DFT results

1. Sc4Ge2Sb in I-42d: GGA-PBEsol density of states within about 0.4 eV of the Fermi level 0.735 states/eV per atom
2. CePd2Al3 in P6/mmm, Si atom occupying an Al lattice site, Si doping level: 16.7%: LDA density of states within about 0.4 eV of the Fermi level 1.664 states/eV per atom, spin polarisation near the Fermi level 29.56 %, net spin moment of the cell 0.731 μB, largest spin moment on one atom 0.336 μB
3. TiAl3 in I4/mmm: optB88-vdW density of states within about 0.4 eV of the Fermi level 0.389 states/eV per atom
4. LaPdCd in P31m: r²SCAN density of states within about 0.4 eV of the Fermi level 0.683 states/eV per atom
5. RuRh6Pd in P4/mmm, neutral Rh vacancy (next to 2 Pd, 8 Rh and 2 Ru), 32-atom simulation cell: GGA-PBEsol density of states within about 0.4 eV of the Fermi level 1.253 states/eV per atom
6. W2N3 in Cm, neutral W interstitial, 30-atom simulation cell: HSE (remark: doubtful: the average over energy may be far from the value at the Fermi level itself, and can even change the other way) density of states within about 0.4 eV of the Fermi level 0.078 states/eV per atom
7. MgLi3 in Pm-3m, Hg substituting for Li, 1 in 24: GGA-PBEsol density of states within about 0.4 eV of the Fermi level 0.416 states/eV per atom
8. ordered Zr0.5Ti0.5TaN2 in Pmm2, Mo atom occupying a Ti lattice site, 1/4 substitution: optB88-vdW density of states within about 0.4 eV of the Fermi level 0.345 states/eV per atom
9. Ti4Nb3WCu4 in I4mm: GGA-PBEsol density of states within about 0.4 eV of the Fermi level 0.808 states/eV per atom, shear modulus (Hill average) 59.80 GPa, Young's modulus (Hill average) 159.8 GPa, energy of mixing from TiWCu and TiNbCu in the P4/nmm structure 0.898 meV/atom, Poisson's ratio (Hill average) 0.336, longitudinal speed of sound in a polycrystal 5.355 km/s
10. Pt3Sn2 in Cmcm: GGA-PBEsol density of states within about 0.4 eV of the Fermi level 0.387 states/eV per atom
11. Pt3Ag2 in P1, neutral Ag vacancy (site 3 of 4), 30-atom simulation cell: r²SCAN density of states within about 0.4 eV of the Fermi level 0.834 states/eV per atom
12. A15 Ta: revTPSS (remark: doubtful: the average over energy may be far from the value at the Fermi level itself, and can even change the other way) density of states within about 0.4 eV of the Fermi level 1.053 states/eV per atom
13. ScNb2Rh9 in P4/mmm, neutral Nb-on-Rh antisite defect (site 4 of 4), 48-atom simulation cell: r2SCAN+SOC density of states within about 0.4 eV of the Fermi level 0.704 states/eV per atom
14. Mn5Si3-type Y5Si3, Pd atom occupying an Y lattice site (8-fold site), Pd doping level: 5%: r2SCAN+SOC density of states within about 0.4 eV of the Fermi level 0.542 states/eV per atom
15. BaPtSi3 in I4mm, neutral Si vacancy (5-fold site), 25-atom cell: HSE density of states within about 0.4 eV of the Fermi level 0.265 states/eV per atom
16. ordered NbWS1.5Se2.5 in Pm, neutral W vacancy (next to 2 S and 4 Se), 24-atom simulation cell: r2SCAN+D3(BJ) density of states within about 0.4 eV of the Fermi level 0.286 states/eV per atom
17. Mg3La4Ag in P4/mmm, neutral Ag vacancy, 32-atom simulation cell: optPBE-vdW density of states within about 0.4 eV of the Fermi level 1.143 states/eV per atom
18. ordered Ni2AlSi2.5Ge0.5 in P1: HSEsol+SOC density of states within about 0.4 eV of the Fermi level 0.161 states/eV per atom
19. SrCuAs in P63/mmc, Pb atom occupying a Cu lattice site, 1/8 substitution: GGA-PBEsol density of states within about 0.4 eV of the Fermi level 0.256 states/eV per atom
20. Ni6HfGe4 in P-6m2: r2SCAN+rVV10 density of states within about 0.4 eV of the Fermi level 0.476 states/eV per atom
21. Ag9Zn2Al in P4/mmm: LDA density of states within about 0.4 eV of the Fermi level 0.288 states/eV per atom
22. Sr3Mn2FeO9 in P3m1, Sc atom occupying a Sr lattice site (site 2 of 3), 1/9 substitution: GGA-PBEsol density of states within about 0.4 eV of the Fermi level 0.215 states/eV per atom, spin polarisation near the Fermi level 38.84 %, net spin moment of the cell 13 μB, largest spin moment on one atom 3.024 μB
23. V6FeIr in Pm-3, Mn atom occupying a Fe lattice site, 1/4 substitution: r2SCAN+rVV10 density of states within about 0.4 eV of the Fermi level 0.723 states/eV per atom
24. Pd3Cu13 in Amm2, neutral Pd-on-Cu antisite defect (site 6 of 7), 32-atom simulation cell: r2SCAN+D3(BJ) density of states within about 0.4 eV of the Fermi level 0.305 states/eV per atom